First-principles data

Formula  Symmetry  System  Method  Remark  Result
surface reaction SiH$_2$Br_ads → SiH$_2$_ads + Br_ads on tetragonal MoSi$_2$(110) terminated by both Mo and Si atoms  -  -  harmonic transition-state theory on optB88-vdW//rev-vdW-DF2  the same calculation in rev-vdW-DF2 missed its lab check on barriers  lg(k$_{fwd}$/s⁻¹) at 200 °C 11.5; lg(k$_{fwd}$/s⁻¹) at 300 °C 11.8; lg(k$_{fwd}$/s⁻¹) at 400 °C 11.9; log10(k$_{rev}$/s⁻¹) at 300 °C, per site at unit coverages 8.0
the reaction CHCHCHCHCHC* → CHCHCHC* + C2H2* on Al-terminated γ-TiAl(110)  -  -  rev-vdW-DF2  -  length of the breaking C-C bond at the TS 2.25 Å; modulus of the imaginary harmonic frequency of the transition structure on a rigid slab 265 cm⁻¹; net adsorbate charge at the transition state from Bader analysis -4.41 e; ZPE correction to E$_a$,fwd -0.06 eV
parallel bilayer of HfS2 on H-MoTe2 with its upper layer shifted 7/12 of the cell's long diagonal from AbA AbC stacking  -  sites lettered from the bottom, anions in capitals, strained to a common lattice, AbA BcA is at 1/3  r2SCAN+rVV10  not checked against measurements; rough, as the gap is nearly or fully closed  energy with respect to AbA BcA stacking 29.18 meV per unit cell; interlayer distance between facing atomic planes 3.446 Å; ΔV (top vacuum − bottom vacuum) -93.5 mV
clean (110) surface of tungsten  -  MoO2Cl2 adsorbed on a full inhibitor layer of butanal (bound by butanal → C4H7O* + ½ H2; 4.0 per nm²), 1.48 nm² of surface per supercell  transition-state theory on rev-vdW-DF2//r2SCAN+rVV10  not checked against measurements; with estimated vibrations  Arrhenius activation energy of molecular desorption at 400 °C 0.97 eV; log10 k$_{des}$ (k$_{des}$ in s⁻¹) for desorption of the intact molecule at 250 °C 8.6; log10 k$_{des}$ (k$_{des}$ in s⁻¹) for desorption of the intact molecule at 400 °C 10.7; log10 k$_{des}$ (k$_{des}$ in s⁻¹) for desorption of the intact molecule at 550 °C 12.0
Zn/Ti co-substituted wurtzite GaN with cation-site fractions of 16.7% Zn and 16.7% Ti  -  fully relaxed, single Ga$_{32}$Zn$_8$Ti$_8$N$_{48}$ SQS  r2SCAN+rVV10  -  mean Z* of Ga normal to the c axis 2.75 e; mean Z*$_{zz}$ of Ga (z ∥ c) 2.87 e; mean Z* of Zn normal to the c axis 1.92 e; mean Z*$_{zz}$ of Zn (z ∥ c) 2.08 e; mean Z* of Ti normal to the c axis 3.58 e; mean Z*$_{zz}$ of Ti (z ∥ c) 3.92 e
gaseous Si(OH)4  -  name: tetrahydroxysilane  binary-encounter-Bethe (BEB) theory on Hartree-Fock orbitals with an ωB97M-V threshold  not checked against measurements; its ionization threshold is unsure  total electron impact ionisation cross-section at 12 eV 0.0196 Å²; total electron impact ionisation cross-section at 15 eV 0.401 Å²; total electron impact ionisation cross-section at 20 eV 1.92 Å²; total electron impact ionisation cross-section at 30 eV 4.90 Å²; total electron impact ionisation cross-section at 50 eV 7.87 Å²; total electron impact ionisation cross-section at 70 eV 8.95 Å²
Co_5 cluster on the clean Ta-terminated θ-TaN(0001) surface  -  most stable configuration found, no reaction with the surface  r2SCAN+rVV10  this method missed its lab check; the program warned about an electronic state; the slab's magnetism may be an artefact; the reference is hcp Co, though this method puts fcc lower  energy per metal atom referenced to the bulk phase of the metal 0.03 eV
diamond cubic Si  Fd-3m  interstitial C, in its lowest form at each charge  HSE06 hybrid DFT  a charge isn't stable at this strain  ε(0/-1) − E$_{VBM}$ at +2% (001) biaxial strain, lowest-energy orientation 0.882 eV
Ti-substituted Pbca HfO$_2$ (antipolar orthorhombic), Ti/(all cations) = 6.25%  -  epitaxially strained to the (111) plane of the polar phase at +2% biaxial strain, in its own lowest-energy orientation, single Hf$_{30}$Ti$_2$O$_{64}$ SQS  HSE06 on r2SCAN+rVV10 geometries  not checked against measurements  computed band-gap energy (counting any defect levels) 4.53 eV
amorphous InGaZnO4 of low density (4.75 g/cm³)  -  Zn atom (bonded to 3 O; to 4 O without the defect; 2.50 Å from the defect) at an O vacancy holding two H (charge 0; as two H on metals; the missing O was bonded to 2 In and 1 Zn; nearest metals In at 2.1 Å, In at 2.5 Å, Zn at 2.5 Å, Zn at 2.6 Å and Zn at 3.7 Å)  HSE06 on r2SCAN geometries  such values missed their lab check; a learned potential made the glass  ⁶⁷Zn quadrupolar coupling constant C_Q 58.4 MHz
α-quartz SiO2(10-10) with 7.6 vicinal silanols per nm²  -  recoil ejection of H from the surface, hydrogen at the very top of the slab, attached through 1 H–O bond, recoiling perpendicularly outward, 0 K, 1.31 nm² cell  PBEsol on r2SCAN geometries  not checked against measurements  ΔE for removal of neutral H to infinity (all atoms frozen) 6.02 eV
the aqueous cleavage of the Si-Si bond of SiH(NH2)2-SiH3 (a cluster model of silicon-rich nitride) by OH⁻  -  3 further explicit waters, etchant at 1 mol/L, associative path  PBE0-D3(BJ)/SMD//B3LYP-D4  this method missed its lab check  free energy of activation ΔG$_{act}$ (25 °C, max. rise from reactants or any prior minimum) 46.0 kJ mol⁻¹; log₁₀(k$_{TST}$/s⁻¹) per bond (25 °C, [etchant] = 1 M) 4.7
β-ZrF4(100) with one added ZrF4 unit  -  reaction Zr* + F* + SiCl4(g) → ZrCl* + SiFCl3(g) at the added Zr atom (originally bonded to 6 F), 1.54 nm² cell  r2SCAN+rVV10  not checked against measurements  reaction energy for uptake of the ligand -0.27 eV
amorphous Si$_3$N$_4$ with surface densities of 4.3 NH$_2$ and 4.3 NH per nm²  -  reaction N-H* + Ru(EtCp)2 → N-Ru(EtCp)* + EtCpH (Ru(EtCp)2 = bis(ethylcyclopentadienyl)ruthenium) at a full inhibitor layer of 1,2,4-triazole (bound by triazole + NH2* → C2H2N3* + NH3; 3.4 per nm²), surface cell area 1.16 nm², p = 10 Pa  transition-state theory on HSE06-D3(BJ)//r2SCAN+rVV10  not checked against measurements; its edge-sharing tetrahedra may be unusually reactive; one patch of a glass that a learned potential made; the slab has a lower form; with estimated vibrations  lg(r$_{net}$ / s⁻¹) per site, competing pathways excluded, T = 150 °C -31.0; lg(r$_{net}$ / s⁻¹) per site, competing pathways excluded, T = 250 °C -25.3; lg(r$_{net}$ / s⁻¹) per site, competing pathways excluded, T = 350 °C -21.5
rhombohedral dibismuth tritelluride  R$\bar{3}$m, rhombohedral  arsenic interstitial (As$_{i}$), using elemental reference phases for the atomic chemical potentials  r2SCAN+rVV10 with HSE06 band edges  a lower state may be missing; not checked against measurements  midgap formation energy 1.68 eV; q minimizing the formation energy E$_f$(q) at E$_F$ = E$_g$/2 above the VBM 3 e
monoclinic P21/c ZrO$_2$ with 6.25% cation-site Dy doping and 1.56% of O sites vacant for charge compensation  -  fully relaxed, single Zr$_{30}$Dy$_2$O$_{63}$ SQS  r2SCAN+rVV10  not checked against measurements  B$_H$ 179 GPa; shear modulus (Voigt–Reuss–Hill average) 87 GPa
bare Co(0001)  -  reaction Hf(NMe2)4 → C8H23HfN4* + H* (by C-H scission; Hf(NMe2)4 = tetrakis(dimethylamido)hafnium) at a full inhibitor layer of aniline (bound by aniline → C6H6N* + ½ H2; 2.0 per nm²), 1.47 nm² cell  r2SCAN+rVV10  not checked against measurements; the inhibitors move aside, over an unknown barrier  reaction energy before product desorption, relative to the separated reactants -0.42 eV
Mg_Si in NiSi(111) (Ni/Si-terminated, site depth 0.3 Å)  -  axis convention b < a < c  BEEF-vdW on rescaled rev-vdW-DF2 geometries  the same calculation in rev-vdW-DF2 missed its lab check on pure metals  substitutional energy of Mg at the Si site (μ_Mg and μ_Si from the pure solids) -0.16 eV; ΔE$_{seg}$ (this site minus the equivalent site at 4.9 Å depth) -0.72 eV
polar orthorhombic (Pca21) HfO$_2$ with Ce on 6.25% of the cation sites  -  fully relaxed, single Hf$_{30}$Ce$_2$O$_{64}$ SQS  DFT (PBEsol)  not checked against measurements  B$_H$ 217 GPa; shear modulus (Voigt–Reuss–Hill average) 108 GPa
Si–Mo pair (neutral atoms, isolated)  -  lowest state found, head-on (180° c.m. scattering), c.m. energies  scalar-relativistic MP2  not checked against measurements  r$_{min}$ at 3000 eV 0.3488 Å
SiC (polytype 4H, P63mc) with 3.8×10²⁰ cm⁻³ of Sb impurities at 0.781% occupancy of the Si sublattice  -  neutral impurity under periodic boundary conditions, hexagonal-layer site surrounded by 4 C, site-symmetry group 3m, cell held at the undoped r2SCAN lattice, without spin-orbit coupling  r2SCAN meta-GGA  the same calculation in HSE06 missed its lab check; another form is close in energy, and other methods may prefer it  Fermi level relative to the valence band maximum 2.790 eV; optical m* for n-type carriers 0.402 m0; unscreened free-carrier plasma energy 1.14 eV
clean (0001) surface of ruthenium  -  bis(ethylcyclopentadienyl)ruthenium adsorbed on a full inhibitor layer of CF3COOH (bound by CF3COOH → C2O2F3* + ½ H2; 6.3 per nm²), 1.57 nm² of surface per supercell  transition-state theory on r2SCAN+rVV10  not checked against measurements; with estimated vibrations  Arrhenius activation energy of molecular desorption at 250 °C 0.74 eV; log10 of the desorption prefactor of the molecularly adsorbed species in s⁻¹ at 250 °C 18.2; log10 k$_{des}$ (k$_{des}$ in s⁻¹) for desorption of the intact molecule at 150 °C 9.5; log10 k$_{des}$ (k$_{des}$ in s⁻¹) for desorption of the intact molecule at 250 °C 11.2; log10 k$_{des}$ (k$_{des}$ in s⁻¹) for desorption of the intact molecule at 350 °C 12.3
the reaction 1/2 [NiCl2]2(g) + Si3H8(g) → NiSi2(s) + SiCl2(g) + 4 H2(g)  -  -  RPBE//rev-vdW-DF2  this method missed its lab check, putting depositions too far uphill  electronic reaction energy ΔE$_r$ -1.87 eV; Gibbs free energy change at 200 °C for gaseous reactants and products each at 1 bar -3.66 eV; Gibbs free energy change at 300 °C for gaseous reactants and products each at 1 bar -3.99 eV; Gibbs free energy change at 400 °C for gaseous reactants and products each at 1 bar -4.32 eV
gaseous GaMe3  -  name: trimethylgallium (TMGa)  CCSD(T)//ωB97X-D3(BJ)  not checked against measurements; the ion is at best metastable  adiabatic electron affinity -0.11 eV; negative-ion vertical detachment energy 0.63 eV